[PBE0-D3(BJ)/SMD//B3LYP-D4] aqueous Si-N scission with HF2⁻ as the etching species (Si(OH)3-N(CH3)SiH3 cluster for SiCN), associative pathway, 3 additional explicit waters, etchant concentration 1 mol/L (remark: this method missed its lab check; ωB97M-V's Si-N barriers are far below those from measured etch rates): maximum Gibbs energy rise from the reactants or any minimum to a later transition state at 25 °C = 57.8 kJ mol⁻¹, log₁₀(k_TST/s⁻¹) per bond (25 °C, [etchant] = 1 M) = 2.7
[r2SCAN] amorphous indium-zinc oxide (1:3 In:Zn), O atom (bonded to 4 Zn; 2.34 Å from the defect) at an O vacancy holding two H (charge +2; as one H on metal and a hydroxyl; the missing O was bonded to 1 In and 3 Zn; nearest metals In at 1.9 Å, Zn at 2.2 Å, Zn at 2.2 Å, Zn at 2.3 Å and In at 3.3 Å) (remark: such values missed their lab check; a learned potential made the glass): ¹⁷O C_Q = -2.05 MHz, EFG asymmetry parameter η = 0.69
[rev-vdW-DF2//r2SCAN+rVV10] initially bare a-InGaZnO4 with 7.7 HBr adsorbed per nm², removal of one surface atom as InBr3(g), A = 1.16 nm² per surface cell (remark: not checked against measurements; a rebuilt layer, which a real surface needn't reach; an upper bound; one patch of a glass that a learned potential made): lowest-energy removal cost among the sites examined, any ligands taken off the surface = 2.16 eV
[r2SCAN] zirconium monocarbide (Fm-3m), F interstitial migration, stable site: F on an C site with the C kicked out, topmost saddle of the 3D hopping network, F next to 1 C: d_min(F-C) = 1.52 Å, d(F–nearest ideal C site) = 1.08 Å, jump length of F = 1.44 Å